Computed values

rhombohedral Lu2V17C3 (R-3m) by PBE => maximum local spin moment 0.000 μB